Calculated properties

Q: What does r2SCAN+rVV10 give for TeO₃ (R3̄c)?
A: The theoretical density is 6.45 g/cm^3, the formation energy ΔE_cp relative to the most competing phases is -79 meV atom⁻¹ and the crystal binding energy relative to isolated atoms is 3.77 eV/atom.
As measured, it has a density of 5.07 g/cm³.

Q: What does the bands' velocities (r2SCAN, with PBEsol's spin-orbit correction) give for Sc₃SnO (P4/mbm)?
A: The plasma energy ħω_p calculated with r2SCAN, including any SOC shift is 2.34 eV.

Q: What does r²SCAN give for a (001)-oriented KTa₃O₈ surface (P2₁/c)?
A: The surface formation energy is 0.54 J m⁻².

Task: estimate the r²SCAN result for a (100)-oriented Ba₃Ta₄O₁₂ surface (Im3̄m).
Answer: surface formation energy 1.15 J m⁻²

Q: What does r²SCAN give for a (100)-oriented ordered SrSe₀.₂₅S₀.₇₅ surface (Pm3̄m)?
A: The surface formation energy is 0.44 J m⁻².

Task: estimate the r²SCAN result for a (210)-oriented cubic KTaO₃ surface.
Answer: surface formation energy 1.19 J m⁻²

Q: What does Boltzmann equation in r2SCAN give for antifluorite Mg₂Ge?
A: The max-to-min anisotropy ratio of the phonon thermal conductivity at 300 K from r²SCAN BTE calculations is 1.00, the lowest directional κ_L at 300 K (r2SCAN, phonon BTE) is 10.11 W/(m K), the mean fractional phonon linewidth ⟨Γ/ω⟩ at T = 300 K from r²SCAN is 1.1 % and the average lattice thermal conductivity at 300 K from the Boltzmann transport equation with r2SCAN is 10.11 W/(m K).
In experiments on Mg2Ge (Fm-3m), the thermal conductivity is 0.1 W/(cm K) (298 K, modulated Angström method).

Task: estimate the HSE06 result for Ba₃Ta₆Si₄O₂₆ (P6̄2m).
Answer: net magnetization 0.00 Bohr magnetons per atom

Q: What does r²SCAN give for Ti₂Zn₂Al (I4/mmm)?
A: The theoretical density is 5.51 g/cm^3, the formation energy ΔE_cp relative to the most competing phases is 34 meV atom⁻¹, the crystal binding energy relative to isolated atoms is 3.50 eV/atom and the electronic DOS g(E_F) is 0.40 per eV per atom.

Q: What does HSE06 give for Li₄GeO₄ (Cmcm)?
A: The formation energy per atom is -2.06 eV/atom.

Q: What does r2SCAN+rVV10 give for PrRhIn₄ (Pmma)?
A: The theoretical density is 8.53 g/cm^3, the formation energy ΔE_cp relative to the most competing phases is 38 meV atom⁻¹ and the electronic DOS g(E_F) is 0.30 per eV per atom.

Q: What does r2SCAN+rVV10 give for ErZnAsO (P4/nmm)?
A: The G is 44 GPa and the modulus of elasticity in tension is 114 GPa.